[DFT (PBEsol)] BaO3 in Aea2, No. 41: enthalpy of formation = -1.48 eV atom⁻¹
[r2SCAN meta-GGA] Pb5SSe2Te2 in C2/m, (010) surface, 6.6 Å film: surface energy γ = 0.52 J/m2
[HSE06 hybrid DFT] Ru2AgCu3(010) surface in Amm2, No. 38, 3.8 Å thick layer: DOS near EF (about ±0.2 eV) = 0.511 states/eV per atom
[DFT-LDA] MoSSe, P incorporated on the S sublattice in a sheet, site fraction 1/12 (remark: doubtful): valence band maximum below the vacuum level = 6.00 eV